IrCo9 [P-6m2] / optB88-vdW / electronic DOS in a window of about ±0.4 eV centered on the Fermi energy: 1.119 states/eV per atom / spin polarisation in the vicinity of the Fermi level: -27.38 % / maximum local spin moment: 1.563 Bohr magnetons
D022 titanium trialuminide / vdW-DF3-opt1 / electronic DOS in a window of about ±0.4 eV centered on the Fermi energy: 0.473 states/eV per atom
intermetallic Ta2PtAl3 [R-3m, rhombohedral], neutral platinum vacancy (VPt), simulation box of 24 atoms / rev-vdW-DF2 / electronic DOS in a window of about ±0.4 eV centered on the Fermi energy: 0.524 states/eV per atom
Hf6InN [R-3], neutral N vacancy, 32-atom cell / DFT (PBEsol) / electronic DOS in a window of about ±0.4 eV centered on the Fermi energy: 0.863 states/eV per atom
intermetallic Ca3Pt7Al2 [C2/m, monoclinic], neutral platinum vacancy (VPt) (7-fold site), simulation box of 36 atoms / DFT-LDA / electronic DOS in a window of about ±0.4 eV centered on the Fermi energy: 0.430 states/eV per atom
La3InGe [Fmmm] / HSE06 hybrid DFT / electronic DOS in a window of about ±0.4 eV centered on the Fermi energy: 0.649 states/eV per atom
magnesium iridium palladium germanide Mg4IrPdGe2 [P-6m2, hexagonal], neutral germanium vacancy (VGe) (next to 3 Ir), simulation box of 32 atoms / r2SCAN meta-GGA / electronic DOS in a window of about ±0.4 eV centered on the Fermi energy: 0.293 states/eV per atom
intermetallic FeCo2Ga [P4/mmm, tetragonal], neutral iron on the cobalt site (FeCo), simulation box of 32 atoms / r2SCAN meta-GGA / electronic DOS in a window of about ±0.4 eV centered on the Fermi energy: 0.491 states/eV per atom / spin polarisation in the vicinity of the Fermi level: -23.90 % / net spin magnetization integrated over the cell: 43.38 Bohr magnetons / maximum local spin moment: 3.009 Bohr magnetons
HfTiMo2N2 [Pm], neutral Hf-on-Ti antisite, 24-atom cell / HSE06 hybrid DFT / electronic DOS in a window of about ±0.4 eV centered on the Fermi energy: 0.333 states/eV per atom
intermetallic Ir3Cu [P4/mmm, tetragonal], substitutional rhodium on the iridium site (RhIr) (next to 12 Ir), 8.33% Rh substitution / SOGGA / electronic DOS in a window of about ±0.4 eV centered on the Fermi energy: 0.836 states/eV per atom
Ti4Ru3Cu [Pmmm] / rev-vdW-DF2 / electronic DOS in a window of about ±0.4 eV centered on the Fermi energy: 0.610 states/eV per atom
Sn5Ge2Si5 [P3m1, trigonal] / HSE06 hybrid DFT / electronic DOS in a window of about ±0.4 eV centered on the Fermi energy: 0.037 states/eV per atom